| compound | space group | case | method | result |
|---|---|---|---|---|
| Ga2AlAsS3 | Cm | - | MACE-MPA-0 (machine-learned potential) | mean atomic volume 23.3 Å^3/atom |
| Ba2CuZn | P63/mmc | Cd substituting for Cu, 1 in 8 | DFT (PBEsol) | density of electronic states g(E) within roughly 0.4 eV on either side of the Fermi level 0.851 states/eV per atom |